Calculated properties

At the GGA-PBEsol level, a Rh7Co2(10-10) slab (P-31m, trigonal) (7.9 Å film) (remark: not the ground state) shows an average DOS within approximately ±0.2 eV of the Fermi level of 1.645 states/eV per atom, a spin polarization ratio near the Fermi energy of 2.09 % and a maximum spin magnetic moment on a single atom of 1.895 Bohr magnetons.
At the GGA-PBEsol level, a Hf2MnB2(101) slab (P4/mbm, tetragonal) (5.8 Å film) shows an average DOS within approximately ±0.2 eV of the Fermi level of 0.720 states/eV per atom, a spin polarization ratio near the Fermi energy of -13.44 % and a maximum spin magnetic moment on a single atom of 2.697 Bohr magnetons.
According to LDA, Zr4TiZn (P4/mmm, tetragonal) has an average DOS within approximately ±0.2 eV of the Fermi level of 1.308 states/eV per atom.
According to r²SCAN, the (0001) face of calcium iridate (CaIrO3) (R-3, rhombohedral) (19.4 Å film) has an average DOS within approximately ±0.2 eV of the Fermi level of 0.254 states/eV per atom, a spin polarization ratio near the Fermi energy of -90.95 % and a maximum spin magnetic moment on a single atom of 0.548 Bohr magnetons.
At the GGA-PBEsol level, the (110) surface of ScV4Ru5 (P4/mmm) (8.5 Å film) shows an average DOS within approximately ±0.2 eV of the Fermi level of 0.891 states/eV per atom.
At the LDA level, the (100) surface of ZrTiAg (P4/nmm) (10.4 Å film) shows an average DOS within approximately ±0.2 eV of the Fermi level of 1.237 states/eV per atom.
According to HSE, the (100) surface of W7Ag (Cmmm) (7.9 Å film) has an average DOS within approximately ±0.2 eV of the Fermi level of 0.571 states/eV per atom.
At the GGA-PBEsol level, a Fe3Co4Ge2(0001) slab (P-3m1, trigonal) (22.1 Å film) shows an average DOS within approximately ±0.2 eV of the Fermi level of 0.559 states/eV per atom, a spin polarization ratio near the Fermi energy of -30.75 % and a maximum spin magnetic moment on a single atom of 2.954 Bohr magnetons.
According to HSE, a Sc2Zr3N4(10-10) slab (P-3m1, trigonal) (11.1 Å film) has an average DOS within approximately ±0.2 eV of the Fermi level of 0.295 states/eV per atom.
According to BEEF-vdW, an YbAu3(100) slab (Pmmn, orthorhombic) (7.4 Å film) (remark: doubtful) has an average DOS within approximately ±0.2 eV of the Fermi level of 0.341 states/eV per atom.
At the r²SCAN+SOC level, a Ta5W4Zn(101) slab (P4/mmm, tetragonal) (12.7 Å film) shows an average DOS within approximately ±0.2 eV of the Fermi level of 0.617 states/eV per atom.
According to AM05, a HfAuAl(10-10) slab (P-62m, hexagonal) (17.5 Å film) has an average DOS within approximately ±0.2 eV of the Fermi level of 0.545 states/eV per atom.
According to HSE, the (110) surface of Ba3LaAg4 (P4/mmm) (5.6 Å film) has an average DOS within approximately ±0.2 eV of the Fermi level of 0.690 states/eV per atom.
According to GGA-PBEsol, a Mg2Cu3P(10-10) slab (P6_3/mmc, hexagonal) (8.6 Å film) has an average DOS within approximately ±0.2 eV of the Fermi level of 0.218 states/eV per atom.
According to r²SCAN, VSnPtSe6 (Cm, monoclinic) has an average DOS within approximately ±0.2 eV of the Fermi level of 0.400 states/eV per atom, a spin polarization ratio near the Fermi energy of 54.77 % and a maximum spin magnetic moment on a single atom of 1.592 Bohr magnetons.
According to r²SCAN, Rh4Zn3Sb (I4/mmm, tetragonal) has an average DOS within approximately ±0.2 eV of the Fermi level of 0.199 states/eV per atom.